Calculated properties

When Sr<sub>2</sub>SeH<sub>2</sub> (I4/mmm) is calculated with GGA-PBEsol, the θ<sub>D</sub>^el is 289.6 K.
We ran GGA-PBEsol on LuScO<sub>2</sub>S (P4mm) (on the lattice of LaScO2S) (remark: without LO-TO splitting) and found that its highest optical phonon frequency at Γ is 499 cm-1.
When rhombohedral Ba<sub>2</sub>BiTaO<sub>6</sub> is calculated with r²SCAN, the a is 6.094 Å, the cell length c is 14.72 Å, the mass per unit volume is 8.005 g/cm^3 and the avg. NN distance r<sub>NN</sub> is 2.177 Å.
When Al2WO6 (P-31m) (at 10 GPa) is calculated with r²SCAN, the volume change is -3.394 %.